Simulation summary

compound, symmetry, case, theory, remark, result
Mg4ZnCdO6, C2, "+2% strain along [010], no Poisson relaxation", r2SCAN meta-GGA, -, calculated smallest direct gap 2.906 eV
MgSc2HfO6, R3, -, DSH, -, calculated band gap 7.74 eV
AgZn5, Cmmm, -, r2SCAN meta-GGA, -, lattice constant a 3.870 Å; lattice constant b 11.83 Å; lattice constant c 3.840 Å; density 8.216 g/cm³; mean distance to the nearest neighbour 2.699 Å; shortest distance from Zn to its first shell of neighbours 2.684 Å
TiCoGe, P-62m, -, r2SCAN meta-GGA, doubtful: it relaxed to a cell whose proportions differ from the given one's by over 8%, elastic constant C13 142.7 GPa; elastic constant C33 205.7 GPa; elastic constant C44 126.0 GPa; largest spin moment on one atom 1.392 μB; Poisson's ratio (Hill average) 0.279; longitudinal speed of sound in a polycrystal 6.215 km/s
Ti2Fe2Rh2GaAl, P-4m2, -, PET-OMat-S (machine-learned potential), -, formation energy -0.70 eV/atom
La3FeO6, Cmc21, -, r2SCAN meta-GGA, -, largest spin moment on one atom 3.940 μB
PtLi8, I4/mmm, -, DFT (PBEsol), -, density of states within about 0.2 eV of the Fermi level 0.399 states/eV per atom
CdGeZn2O4, P2/m, lattice parameters set to CdSnZn2O4 values, DFT (PBEsol), -, median energy of the optical transitions 4.547 eV
Ta3CrW2C3, P3m1, lattice parameters set to Ta3NbW2C3 values, DFT (PBEsol), -, elastic constant C33 386.6 GPa; elastic constant C44 106.2 GPa; Poisson's ratio (Hill average) 0.253; longitudinal speed of sound in a polycrystal 5.290 km/s; transverse speed of sound in a polycrystal 3.042 km/s; elastic Debye temperature 425.8 K
Cd2Pb3S3Se2, Imm2, -, LDA (VWN), -, hole mass (harmonic mean over directions) 1.657 m_e
In4GaAsSb4, Imm2, -, r2SCAN meta-GGA, -, longest distance from As to its first shell of neighbours 2.691 Å
BaCu, Pnma, -, AM05, -, density of states within about 0.2 eV of the Fermi level 0.648 states/eV per atom